Computed values

Calculations on Ir on Si's site in diamond cubic Si (Fd-3m) (charge 0, spin 1/2, about C3v symmetry, nucleus: Si with 4 Si at 2.35 to 2.36 Å, 7.62 Å from the atom with the most spin, mean of 3 alike) with PBEsol on HSE06 geometries (remark: rough, as it's sensitive to the k-mesh; the isotropic part lacks core polarization) yield a ²⁹Si isotropic hyperfine coupling constant of -4.41 MHz and a ²⁹Si dipolar hyperfine coupling T (A∥ = a_iso + 2T) of -1.27 MHz.